With DFT (LDA), we obtain for S1 Se1 Zn2 (space group P-4m2, no. 115) (biaxially strained by +2% in the (001) plane, cell otherwise fixed) a calculated direct band gap of 1.466 eV.